| formula | space group | method | result |
|---|---|---|---|
| Zr3NbC4 | Cmmm | r2SCAN | electric field gradient (EFG) Vzz at niobium nuclei 2.18 ×10²¹ V/m²; ηQ(Nb) 0.92; magnitude of e²qQ/h at the Nb site 16.9 MHz; highest-frequency Nb NQR line 2.61 MHz |
| potassium thallium gallium fluoride (K₂TlGaF₆) | R-3 | r2SCAN | electric field gradient (EFG) Vzz at potassium nuclei 1.24 ×10²¹ V/m²; ηQ(K) 0.00; magnitude of e²qQ/h at the K site 1.81 MHz; highest-frequency K NQR line 0.904 MHz; electric field gradient (EFG) Vzz at thallium nuclei 6.11 ×10²¹ V/m²; ηQ(Tl) 0.00 |